crystal, space group, case, functional, result
K4NaLiP18, P1, -, r²SCAN, net spin moment 0.00 μB per atom
monoclinic Cs4Te3S3 (10-1) surface, P2_1, -, r2SCAN+rVV10, E_vac − E_VBM 3.97 eV
hexagonal PtPd4Li5, P-6m2, -, r²SCAN, bulk elastic modulus 95 GPa
HfTiNb4, P4/mmm, (101) surface, r²SCAN, WF 3.54 eV
orthorhombic Al3FeMg2O8, Imm2, -, r2SCAN+U, net spin moment 0.00 μB per atom
trigonal Sn12AgPd11Mg9Li15, P3m1, -, "r2SCAN+rVV10, for the best-conducting or the mean polarisation", lowest plasmon energy (best-conducting or mean polarization) 2.09 eV
rhombohedral SnGe4Se5 (11-20) surface, R3m, -, r2SCAN+rVV10, E_vac − E_VBM 5.03 eV
orthorhombic AlGa2P3, Pmma, "carriers: holes, per-atom: 0.05", r²SCAN, "superconducting critical temperature Tc at a hole concentration of 0.05 per atom in r2SCAN 1.5 K; Tc (anisotropic, r2SCAN, 0.05 holes/atom) 1.7 K; λ (r2SCAN, 0.05 holes/atom) 0.44; logarithmic average phonon frequency ω_log at 0.05 holes per atom in r2SCAN 21.4 meV"